Simulation summary

When Ni2RuAl3 [P4/mmm] is calculated with r²SCAN, the volume is 12.3 A^3/atom.
We ran r²SCAN on c-sodium thiophosphate and found that its shortest P–S bond length is 2.06 Å and its shortest Na–S bond length is 2.85 Å.